When Cr substituting for Cu (4-fold site) in Ba2Cu3O5 (C2/m) (1 in 15) is calculated with r²SCAN+rVV10, the density of states within about 0.4 eV of the Fermi level is 0.227 states/eV per atom, the spin polarisation near the Fermi level is 20.99 %, the net spin moment of the cell is 2.777 μB and the largest spin moment on one atom is 2.344 μB.
We ran PBEsol on a neutral Pt vacancy defect (7-fold site) in Ba3Pt7Cu2 (R-3m, #166) (36-atom cell) and found that its density of states within about 0.4 eV of the Fermi level is 0.441 states/eV per atom.
When MgFe2 (P63/mmc, #194) is calculated with r2SCAN, the density of states within about 0.4 eV of the Fermi level is 0.681 states/eV per atom, the spin polarisation near the Fermi level is -51.50 % and the largest spin moment on one atom is 2.750 μB.
We ran PBEsol on a Pb substitutional on In (site 2 of 4) in AuInSn (Cm, #8) (1 in 12) and found that its density of states within about 0.4 eV of the Fermi level is 0.377 states/eV per atom.